Simulation summary

tetragonal Pt-Cu-Al compound Pt2CuAl (001) surface [P4/mmm, #123], outermost layer a half layer of CuAl, subsurface 2 Pt by r2SCAN meta-GGA => surface energy 2.07 J m-2
β-tin monoselenide (131) surface, outermost layer Sn, subsurface Se by r²SCAN+rVV10 => surface energy 0.35 J m-2
hexagonal Ho-Ag-Sn compound HoAgSn (10-10) surface [P63mc, #186], outermost layer a half layer of Ho, subsurface AgSn by r2SCAN meta-GGA => surface energy 1.46 J m-2
rhombohedral Sc6AsO12 (14-50) surface [R-3, #148], outermost layer 2 O, subsurface Sc6AsO8 by r2SCAN meta-GGA => surface energy 1.08 J m-2